Calculated properties

* BaVSbO₆ (P312): r²SCAN+D3(BJ) static ε_r 23.8
* CuBC₄N₄ (P4̄3m), (111)-plane biaxial strain: +2.4%, cell clamped out of plane: r²SCAN+D3(BJ) static ε_r 3.2
* ZnGeO3 (Amm2), +2.4% uniaxial strain along [010]: DFT (PBEsol) static ε_r 7.2
* CsRbLiSb (P2₁/m): r2SCAN meta-GGA static ε_r 11.0
* KNaMg2As2 (P4mm): DFT-LDA (remark: doubtful) static ε_r 15.1
* Rb₂InBiI₆ (R3̄), lattice parameters set to Cs₂InBiI₆ values: r2SCAN meta-GGA static ε_r 22.1
* SiO₂ (C222₁), +1.2% shear deformation between [100] and [010]: r2SCAN meta-GGA static ε_r 3.9 [experiment: unstrained SiO2 (amorphous): static permittivity 3.9 (298 K)]
* rock-salt MgO, +3% shear deformation between [001] and [110]: DFT (PBEsol) static ε_r 10.4 [experiment: unstrained MgO (cubic, Fm-3m): static permittivity 10]
* K₂CdGeS₄ (I4̄): r2SCAN meta-GGA static ε_r 10.9
* NaLi₂AgI₄ (I4̄2m), -4.5% strain along [110], no Poisson relaxation: DFT (PBEsol) static ε_r 5.1
* SrB₂PtO₆ (R3̄), (112̄0) biaxial strain, ε = +2%: DFT (PBEsol) static ε_r 9.1
* CdIn₂SiO₆ (R3): r2SCAN meta-GGA static ε_r 13.6
* BaBi₂O₄ (C2/m): r2SCAN meta-GGA static ε_r 25.0
* K2AgAs (Cmcm): r2SCAN meta-GGA static ε_r 10.6
* Cu₂CdCl₄ (P4̄2m): r2SCAN meta-GGA (remark: doubtful) static ε_r 7.5
* NaICl2 (C2/c): r2SCAN meta-GGA static ε_r 10.0